Calculated properties

Task: estimate the one-shot HSE06 on r²SCAN+rVV10 orbitals and geometries result for an antipolar o-Hf<sub>0.5</sub>Zr<sub>0.5</sub>O<sub>2</sub> (100) film (Pbca, freestanding, 6 cation layers thick) (Miller indices referred to a 10.0 × 5.2 × 5.1 Å cell, alternating Hf and Zr planes, under +1.5% biaxial strain, clean surfaces) (remark: not checked against measurements; the k-mesh can miss a band edge).
Answer: IP (average of both sides) 8.15 eV, E<sub>ea</sub> averaged over the two sides 2.91 eV and theoretical VBM–CBM gap (counting any surface states) 5.24 eV

Task: estimate the one-shot HSE06 on r²SCAN+rVV10 orbitals and geometries result for a slab model of the tetragonal HfO<sub>2</sub> (001) surface (P42/nmc, free-standing, 6 cation layers) (Miller indices based on a 3.6 × 3.6 × 5.2 Å unit cell, each surface carrying 2 extra O in peroxide form per 25 Å² cell) (remark: not checked against measurements; it may have no barrier to the lower form; only metastable; the k-mesh can miss a band edge).
Answer: surface ionization potential on the side where the vacuum level lies higher 8.67 eV, ionization potential (IP) at the face with the lower vacuum level 7.13 eV, E<sub>vac</sub> − E<sub>CBM</sub> at the surface with the higher vacuum level 4.49 eV, E<sub>EA</sub> on the low-vacuum-level side of the slab 2.95 eV and theoretical VBM–CBM gap (counting any surface states) 4.18 eV

Q: What does HSE06 on r²SCAN+rVV10 geometries give for a free-standing (100) film of 5 cation layers cut from antipolar orthorhombic (Pbca) ZrO2 (indexed on a 10.1 × 5.3 × 5.1 Å cell, bare) (remark: not checked against measurements; it may have no barrier to the lower form; only metastable; the k-mesh can miss a band edge)?
A: The surface ionization potential on the side where the vacuum level lies higher is 8.11 eV, the ionization potential (IP) at the face with the lower vacuum level is 8.01 eV, the E<sub>vac</sub> − E<sub>CBM</sub> at the surface with the higher vacuum level is 3.25 eV, the E<sub>EA</sub> on the low-vacuum-level side of the slab is 3.16 eV and the theoretical VBM–CBM gap (counting any surface states) is 4.85 eV.

Task: estimate the r²SCAN+rVV10 result for an unsupported ultrathin film of alpha-phase Al<sub>2</sub>O<sub>3</sub> (corundum, R-3c) consisting of 5 cation layers parallel to (11-20) (indices in the a, b, c = 4.8, 4.8, 13.0 Å setting, adsorbate-free) (remark: the same calculation in HSE06 missed its lab check; the k-mesh can miss a band edge).
Answer: average bulk-referenced IP of the two surfaces 8.84 eV

Task: estimate the one-shot HSE06 on r²SCAN+rVV10 orbitals and geometries result for a free-standing (100)-cut membrane of rutile-structured GeO<sub>2</sub> (P42/mnm) comprising 2 cationic layers (before adsorption) (remark: not checked against measurements; the film left that phase as it relaxed, and what it became depends on the search; the k-mesh can miss a band edge).
Answer: IP (average of both sides) 9.13 eV, E<sub>ea</sub> averaged over the two sides 4.05 eV and theoretical VBM–CBM gap (counting any surface states) 5.08 eV

Q: What does one-shot HSE06 on r²SCAN+rVV10 orbitals and geometries give for an unsupported ultrathin film of alpha-phase Ga<sub>2</sub>O<sub>3</sub> (corundum, R-3c) consisting of 6 cation layers parallel to (11-20) (indexed with a = 5.0 Å, b = 5.0 Å, c = 13.4 Å, coverage of 4 H<sub>2</sub>O per 39 Å² on each surface) (remark: this method missed its lab check; some molecules are loosely bound and turn easily; sensitive to the arrangement of H; the k-mesh can miss a band edge)?
A: The depth of the bulk valence band maximum below the higher of the two surface vacuum levels is 8.11 eV and the ionisation energy from the bulk band edge (face with the lower vacuum level) is 8.08 eV.

Task: estimate the one-shot HSE06 on r²SCAN+rVV10 orbitals and geometries result for a slab model of the tetragonal Hf<sub>0.5</sub>Zr<sub>0.5</sub>O<sub>2</sub> (101) surface (P42/nmc, free-standing, 6 cation layers) (indexed on a 3.6 × 3.6 × 5.2 Å cell, Hf and Zr in alternate planes, bare, doped with 2 Gd for Hf and 1 O vacancy per 45 Å² cell, dopants in the middle layers) (remark: not checked against measurements; the doped film is only metastable; the k-mesh can miss a band edge; 4f levels left out).
Answer: surface ionization potential on the side where the vacuum level lies higher 7.89 eV, ionization potential (IP) at the face with the lower vacuum level 7.40 eV, E<sub>vac</sub> − E<sub>CBM</sub> at the surface with the higher vacuum level 2.59 eV, E<sub>EA</sub> on the low-vacuum-level side of the slab 2.10 eV and theoretical VBM–CBM gap (counting any surface states) 5.30 eV

Task: estimate the HSE06 on r²SCAN+rVV10 geometries result for a free-standing (110) film of 12 cation layers cut from anatase (I41/amd) TiO2 (with 1 H2O taken up on each face per 25 Å² cell) (remark: this method missed its lab check; sensitive to the arrangement of H; the k-mesh can miss a band edge).
Answer: average bulk-referenced IP of the two surfaces 8.69 eV